Computed values

Task: estimate the HSE06 hybrid DFT result for tetragonal IrNi3(110) surface (P4/mmm) (film 9.2 angstroms in thickness) (remark: doubtful: it includes the strain energy of another functional's geometry).
Answer: surface energy 1.72 J/m2